AgGaS₂ (C2/m, monoclinic) by GW (G₀W₀@HSE06) -> calculated electronic band gap 1.99 eV; vs expt.: AgGaS2 (I-42d): band gap 2.7 eV
Ga2AlB2N5 (Cm) by PBEsol -> low-frequency dielectric constant 10.3
ordered Mg₀.₅Cd₀.₅O (R3̄m, rhombohedral) by LDA+U -> low-frequency dielectric constant 14.3
RbMgBi (P4/nmm), -1.5% biaxial strain in the (110) plane by WC -> calculated electronic band gap 0.36 eV
LaFeF₆ (Fm3̄m, cubic), under biaxial strain of +1.6% in the (110) plane by PBEsol -> lowest ω_opt(Γ) (< 0 if imaginary) 21.22 cm^-1
NaGaGeSe4 (I-4) by vdW-DF3-opt2 -> formation enthalpy -0.59 eV/atom
ordered Sc₀.₂₅In₀.₂₅Ga₀.₅N (R3̄m, rhombohedral), under biaxial strain of +2.4% in the (0001) plane, other dimensions fixed by PBEsol -> mean nearest-neighbour (NN) spacing 2.212 Å, shortest Sc–neighbor distance in the first coordination shell 2.236 Å, d_max from Sc to its first coordination shell 2.236 Å
TiRuNiAl (F4̄3m, cubic), keeping the TiRuRhAl lattice by mTASK -> net magnetic moment μ 0.23 μ_B/atom
GeNi₃Si₂ (P4mm, tetragonal) by HSE06 -> calculated electronic band gap 0.00 eV
CdGaSbSe (R3m, rhombohedral), keeping the CdGaAsSe lattice by TASK -> calculated minimum direct band gap 1.510 eV
In₂GaF₅ (I4mm, tetragonal), -1% axial strain in the [110] direction by GW (G₀W₀@r2SCAN) -> calculated electronic band gap 4.78 eV
ordered Zn₀.₅Hg₀.₅Se₀.₅Te₀.₅ (P3m1, trigonal), under biaxial strain of +3% in the (001) plane, other dimensions fixed by B1WC -> calculated electronic band gap 0.35 eV
Ga₃AsN₂ (I4̄m2, tetragonal) by BEEF-vdW -> DOS near EF (about ±0.2 eV) 0.109 states/eV per atom
ZrWCoSi2 (I-4m2), +1.5% biaxial strain in the (110) plane by PBEsol (remark: without LO-TO splitting) -> highest optical phonon frequency at Γ 492 cm^-1
PbSnSe₂ (P4/mmm, tetragonal), under biaxial strain of +1.6% in the (001) plane by BEEF-vdW (remark: without LO-TO splitting) -> highest optical phonon frequency at Γ 86 cm^-1
As₄Se₃ (R3̄m, rhombohedral) by vdW-DF-cx (remark: without LO-TO splitting) -> highest optical phonon frequency at Γ 267 cm^-1
Ga₂B₂AsBi₃ (C2, monoclinic) by LDA (remark: doubtful: it includes the strain energy of another functional's geometry) -> formation enthalpy 0.36 eV/atom
Ga₃P₂As (P4̄m2, tetragonal) by r²SCAN (remark: without LO-TO splitting) -> highest optical phonon frequency at Γ 380 cm^-1
trigonal BaSi₂ (P3̄m1, trigonal), under biaxial strain of +1.5% in the (0001) plane by HSE06 -> calculated electronic band gap 0.00 eV; vs expt.: unstrained BaSi2 (orthorhombic, BaSi2 type, Pnma): band gap 1.3 eV (300 K, indirect; one of two listed values)
Pb₂ZnSnSe₄ (P2/m, monoclinic) by PBEsol -> bulk elastic modulus 58 GPa
BaMgAsBr (P4/nmm), +2% biaxial strain in the (110) plane, other dimensions held by DD-r2SCANH+SOC -> calculated electronic band gap 2.33 eV
CuZnHgBS4 (I-4) by r2SCAN0 -> calculated electronic band gap 2.82 eV
K₂TeBr₄I₂ (I4/m, tetragonal), under biaxial strain of +3% in the (001) plane by PET-MAD-S 1.6 (machine-learned potential) -> strain energy per atom 2.787 meV/atom, ⟨σ∥⟩ (tension positive) 0.346 GPa
TaSnS₂Se₂ (C2/m, monoclinic) by HSE06 -> DOS near EF (about ±0.4 eV) 0.255 states/eV per atom